{"formula": "C6H18Cr2N12", "sg": "R-3", "case": "at 4 GPa", "xc": "DFT-HSE06", "m_e* [mₑ]": 2.38}